First-principles data

* Sc₅P₄S (I4/mmm): r2SCAN+rVV10 volume 18.4 Å³/atom
* ZnNiN (P4/mmm): MACE-MPA-0 (machine-learned potential) volume 11.4 Å³/atom
* Sr2Zn3Ga4Pb (P-4m2), +1.6% uniaxial strain along [110]: PBEsol volume 21.7 Å³/atom
* Ca₂Co₃As₄ (P4mm): r²SCAN volume 17.3 Å³/atom